At the rev-vdW-DF2 level, C<sub>2</sub>H<sub>2</sub> adsorbed on O-precovered Ru(0001) with 3.9 O atoms per nm² (cell cross-section 1.02 nm^2) shows a minimum bond length from adsorbed-species carbon to surface ruthenium of 2.15 Å, a C–H bond length in the adsorbate of 1.10 Å and a d_C–C of the adsorbed species of 1.42 Å.